First-principles data

Task: estimate the r²SCAN result for SnIn2CdNa (space group P4/nmm).
Answer: ΔHf -0.1 eV/atom

Task: estimate the r²SCAN result for TlSr2GdTe4 (space group I4/mmm).
Answer: volume 36 A^3/atom

Q: What does r²SCAN+rVV10 give for MnSb2S4 (space group P21/m)?
A: The net spin moment is 0.0 μ_B/atom.

Q: What does r²SCAN+U give for cubic perovskite thallium manganese chloride?
A: The calculated density is 4.78 g/cc and the formation energy with respect to competing phases is 15 meV atom⁻¹.
Measurements on TlMnCl3 (phase not stated) find a density of 4.76 g/cm³ (immersion in toluene).

Q: What does r²SCAN+rVV10 give for Rb4OI2 (space group I4/mmm)?
A: The calculated density is 3.73 g/cc, the formation energy with respect to competing phases is -5 meV atom⁻¹ and the cohesive energy is 2.79 eV/atom.

Q: What does a study of an altermagnet's splitting in HSE06 (with r²SCAN+U's k-mesh correction) give for iron(III) fluoride (space group C2221)?
A: The average altermagnetic spin splitting (HSE06) is 0.034 eV.

Q: What does r²SCAN give for Co4H (space group Ibam)?
A: The calculated E_gap is 0.0 eV.

Q: What does r²SCAN+U give for V2FeZnLiO8 (space group Cm) (element: Li)?
A: The energy above the convex hull with all lithium removed is 90 meV atom⁻¹.

Q: What does r²SCAN+U give for FeCaSiO4 (space group Imma)?
A: The ΔHf is -2.7 eV/atom.

Q: What does r²SCAN give for CsMn2Bi2 (space group C2/m)?
A: The net spin moment is 0.0 μ_B/atom.

Task: estimate the GGA-PBE result for tetragonal double perovskite GaSr2SbO6.
Answer: ΔHf -2.2 eV/atom

Q: What does r²SCAN give for IrRh3Tm4H6 (space group Im-3m)?
A: The calculated density is 11.37 g/cc and the total DOS at the Fermi energy is 0.274 per eV per atom.

Task: estimate the PBE0 result for barium hexafluorohafnate (space group R-3).
Answer: calculated minimum direct band gap 10.27 eV and calculated density 5.78 g/cc

Q: What does HSE give for thallium bismuth telluride (space group R-3m)?
A: The calculated E_gap is 0.7 eV.

Q: What does HSE give for HfSiPS2 (space group P-3m1)?
A: The calculated E_gap is 0.7 eV.

Task: estimate the GGA-PBEsol result for Nb4Ti (space group I4/m).
Answer: calculated E_gap 0.0 eV

Task: estimate the DD-r²SCANH with spin-orbit coupling result for TaRhHg2O6 (space group R-3).
Answer: calculated E_gap 1.7 eV

Q: What does HSE give for LuS2 (space group P21/c)?
A: The calculated E_gap is 1.2 eV.

Task: estimate the r²SCAN result for GaLiGe2 (space group C2221).
Answer: net spin moment 0.0 μ_B/atom

Q: What does GGA-PBE give for ZnCo (space group Pm-3m)?
A: The maximum local moment m_max is 0.69 μB, the saturation magnetization is 0.31 T, the abs(P(EF)) is 88 % and the energetic preference for ferromagnetism over the lowest-lying alternative ordering is 10 meV per magnetic atom.

Q: What does r²SCAN+U give for Ni3AgO4 (space group Cmmm)?
A: The volume is 10 A^3/atom.

Q: What does r²SCAN+rVV10 give for MoVO4F2 (space group P-1)?
A: The energetic preference for ferromagnetism over the lowest-lying alternative ordering is -31.7 meV per magnetic atom.

Task: estimate the r²SCAN+U result for potassium cobalt fluoride (space group Pm-3m).
Answer: maximum altermagnetic splitting ΔE_max 0.06 eV, average altermagnetic (AM) splitting of opposite-spin bands 0.010 eV and energy gain of the most stable altermagnetic configuration over the lowest non-altermagnetic one 14.0 meV per magnetic atom

Q: What does r²SCAN give for NaCl-type gadolinium monoxide?
A: The ΔHf is -3.0 eV/atom.